Formula; System; Theory; Remark; Polar displacement of the metals along the metal-oxygen chain axis at s = 0.04 Å [Å]; Polar displacement of the metals along the metal-oxygen chain axis at s = 0.08 Å [Å]; Polar displacement of the metals along the metal-oxygen chain axis at s = 0.12 Å [Å]; Polar displacement of the metals along the metal-oxygen chain axis at s = 0.17 Å [Å]; Polar displacement of the metals along the metal-oxygen chain axis at s = 0.22 Å [Å]
an NbOI2-type monolayer of NbOBr2; at +4% strain along the halogen-bridged axis with the other axis held, uniform polarization reversal at fixed lattice, s is the path length over all atoms; r2SCAN+rVV10; not checked against measurements; 0.10; 0.08; 0.05; 0.02; 0.00